Computed values

## GaInNiF6 in P312, No. 149
r²SCAN+U results
effective hole mass parallel to the ab plane: 1.9 m_e
hole effective mass along c: 1.4 m_e

## Cr2GeO4F2 in Pnma, No. 62
r²SCAN+U results
hole effective mass along the b axis: 12 m_e
hole effective mass along c: 15 m_e

## CdHgAsBr in Pmma, No. 51
r²SCAN+rVV10 results
hole effective mass along the b axis: 0.19 m_e
hole mass along the a-axis: 2.1 m_e
hole effective mass along c: 6.7 m_e

## GaPSe4 in P222, No. 16
r²SCAN+rVV10 results
hole effective mass along the b axis: 0.99 m_e
hole effective mass along c: 1.5 m_e
hole mass along the a-axis: 2.4 m_e

## ScNbP2O12S in Cc, No. 9
r2SCAN meta-GGA results
hole effective mass along c: 2.1 m_e
hole effective mass along the b axis: 10 m_e
hole effective mass perpendicular to the bc plane: 26 m_e

## Li2GeVO5 in P4/nmm, No. 129
r²SCAN+U results
effective hole mass parallel to the ab plane: 44 m_e
hole effective mass along c: 37 m_e

## H5O2BF4 in P2_1/c, No. 14
r²SCAN+rVV10 results
hole effective mass along c: 11 m_e
hole effective mass along the b axis: 12 m_e

## Ag8BaS5 in P2_1/m, No. 11
r2SCAN meta-GGA results
hole effective mass at 5° from the normal to the ab plane: 0.57 m_e
hole effective mass along the b axis: 0.68 m_e
hole effective mass m_h* at 5° from [100]: 0.88 m_e

## Sr4PbTe5 in I4/mmm
r²SCAN+rVV10 results
effective hole mass parallel to the ab plane: 0.19 m_e

## silver(II) sulfate in P-1, No. 2
r2SCAN meta-GGA results
hole effective mass at 32° from the normal to the ab plane: 1.3 m_e
hole effective mass m_h* at 39° from [100]: 5.5 m_e
effective hole mass along a direction tilted 35° from the normal to the b–c plane: 18 m_e

## C7H10BrNO4S in P-1
r²SCAN+rVV10 results
hole effective mass m_h* at 5° from [100]: 2.5 m_e
m_h* (8° from b*): 12 m_e
hole effective mass at 8° from the c axis: 28 m_e

## C12H13CdNO6S2 in P2_1, No. 4
r²SCAN+rVV10 results
effective hole mass along a direction tilted 2° from the normal to the b–c plane: 1.6 m_e
hole effective mass at 2° from the c axis: 4.1 m_e
hole effective mass along the b axis: 8.2 m_e

## barium platinate in C2/m, No. 12
r2SCAN meta-GGA results
hole effective mass at 4° from the c axis: 1.3 m_e
effective hole mass along a direction tilted 4° from the normal to the b–c plane: 5.0 m_e
hole effective mass along the b axis: 5.7 m_e

## C7H8BrNO2 in P2_1/c, No. 14
r²SCAN+rVV10 results
hole effective mass along the b axis: 1.9 m_e
hole effective mass perpendicular to the bc plane: 33 m_e

## CaY2S4 in Pnma
r2SCAN meta-GGA results
hole mass along the a-axis: 0.50 m_e
hole effective mass along c: 2.2 m_e
hole effective mass along the b axis: 2.5 m_e

## NaCs5Br6 in C2/m, No. 12
r²SCAN+rVV10 results
m_h* along [10−1]: 5.4 m_e
hole effective mass along the b axis: 5.7 m_e
m_h* at 2° from [101]: 5.8 m_e

## TaBi2LiS6 in R3, No. 146
r2SCAN meta-GGA results
effective hole mass parallel to the ab plane: 0.78 m_e
hole effective mass along c: 1.0 m_e

## Ba2CuMnAl2F14 in C2/c
r²SCAN+U results
hole effective mass along the b axis: 26 m_e

## platinum disulfide in P2_1/c, No. 14
r²SCAN+rVV10 results
hole effective mass along the b axis: 0.49 m_e
hole effective mass at 6° from the normal to the ab plane: 0.54 m_e
hole effective mass m_h* at 6° from [100]: 1.6 m_e

## Sr2RbIO6 in R-3, No. 148
r2SCAN meta-GGA results
effective hole mass parallel to the ab plane: 4.0 m_e
hole effective mass along c: 5.3 m_e

## Bi2Sr6SbN in P2_1/c, No. 14
r²SCAN+rVV10 results
m_h* (⊥ ab plane): 1.1 m_e
hole effective mass along the b axis: 2.2 m_e
hole mass along the a-axis: 3.2 m_e

## MnKRbCl6 in P312, No. 149
r²SCAN+U+rVV10 results
effective hole mass parallel to the ab plane: 46 m_e
hole effective mass along c: 14 m_e

## CsZn4B3O9 in P2/c, No. 13
r2SCAN meta-GGA results
hole effective mass perpendicular to the bc plane: 2.4 m_e
hole effective mass along the b axis: 4.2 m_e
hole effective mass along c: 21 m_e

## ULa2K2Se6 in C2/m, No. 12
r²SCAN+rVV10 results
hole effective mass along the b axis: 33 m_e